First-principles data

According to r2SCAN ΔSCF on r2SCAN+rVV10 geometries, a C atom (bonded to 3 H and N; one of 2 alike) of intact adsorbed HNMe2 on bare (100) face of TiN (coverage 0.86 per nm²) (remark: not checked against measurements) has an initial-state part of the C 1s shift (relative to C bonded to 3 H and N in gaseous HNMe2, after adding the adsorbate-free surface's work function) of 0.85 eV.